DFT results

| formula | symmetry | theory | remark | result |
|---|---|---|---|---|
| C10H8Cl2N2OSV | No. 2 | r²SCAN+rVV10 | - | magnetization M 0.00 μB/atom |
| C12H8N2O4S3 | No. 18 | r²SCAN+rVV10 | - | formation energy from the elements -0.03 eV/atom |
| Tb2Mo3Si4 | No. 14 | r2SCAN | metallic, and in good metals electrons carry most of the heat | B/G 1.57; P-wave velocity V_P 6.21 km/s; shear wave velocity 3.65 km/s; average speed of sound 4.04 km/s; Debye temperature T_D 470 K; κ_min 1.1 W/(m K) |
| Y3Pd3Cu | No. 44 | r2SCAN | - | nearest-neighbour Pd–Cu distance 2.45 Å; distance between nearest palladium atoms 2.74 Å; nearest-neighbour Y–Pd distance 2.87 Å |
| Sr2Cu2CoO2S2 | I4/mmm | r2SCAN | - | absolute value of the nuclear quadrupole coupling constant of copper 2.20 MHz; position of the highest-frequency peak in the copper NQR spectrum 1.10 MHz; electric field gradient (EFG) V_zz at cobalt nuclei 2.81 ×10²¹ V/m²; quadrupole asymmetry parameter for cobalt 0.59; absolute value of the nuclear quadrupole coupling constant of cobalt 28.5 MHz; position of the highest-frequency peak in the cobalt NQR spectrum 5.89 MHz |
| Li2AgPaCl8 | P-1 | r²SCAN+rVV10 | - | calculated direct gap E_g,dir with spin-orbit coupling included 0.92 eV |
| HfTe | No. 62 | r2SCAN | - | elastic constant C11 136 GPa; elastic constant C12 79.5 GPa; elastic constant C13 77.8 GPa; elastic constant C22 142 GPa; elastic constant C23 57.7 GPa; elastic constant C33 169 GPa |
| PrRh3B2 | No. 191 | r2SCAN | - | ⟨V_Bader⟩(Pr) 17.6 Å^3; ⟨V_Bader⟩(Rh) 15.8 Å^3; ⟨V_Bader⟩(B) 8.1 Å^3 |
| SrCuScS3 | No. 63 | r2SCAN | - | effective mass of electrons 0.80 m0 |
| K2TlTeS | P21/m | r²SCAN+rVV10 | - | mean net atomic charge of K from Bader analysis 0.81 e; mean net atomic charge of Tl from Bader analysis 0.36 e; mean net atomic charge of Te from Bader analysis -0.75 e; mean net atomic charge of S from Bader analysis -1.22 e |
| La2PdPtSn4 | No. 6 | r2SCAN | - | ⟨V_Bader⟩(La) 24.1 Å^3; ⟨V_Bader⟩(Pd) 22.9 Å^3; ⟨V_Bader⟩(Pt) 26.5 Å^3; ⟨V_Bader⟩(Sn) 26.3 Å^3 |
| MgRhPt3 | No. 63 | r2SCAN | - | average volume per atom 14.9 A^3/atom |
| Eu3CdO | Pm-3m | r²SCAN+rVV10 | - | Eu 5d projected DOS at the Fermi level (states/eV per Eu atom) 0.75; Eu 4f projected DOS at the Fermi level (states/eV per Eu atom) 1.06; Cd 4d projected DOS at the Fermi level (states/eV per Cd atom) 0.011; O 2p projected DOS at the Fermi level (states/eV per O atom) 0.042 |
| YMg3Cu3 | No. 176 | r2SCAN | - | absorptive part of the interband relative permittivity at 0.5 eV 103; absorptive part of the interband relative permittivity at 0.75 eV 75; absorptive part of the interband relative permittivity at 1 eV 54; absorptive part of the interband relative permittivity at 1.25 eV 40; absorptive part of the interband relative permittivity at 1.5 eV 25; absorptive part of the interband relative permittivity at 2 eV 15 |
| Ti6Co5Pt | Immm | r2SCAN | - | formation energy from the elements -0.49 eV/atom |
| NaLa(SeO3)2 | No. 14 | r2SCAN | - | elastic constant C44 27.6 GPa; elastic constant C55 33.2 GPa; elastic constant C66 21.9 GPa; elastic constant C15 -7.0 GPa; elastic constant C25 -3.0 GPa; elastic constant C35 -5.2 GPa |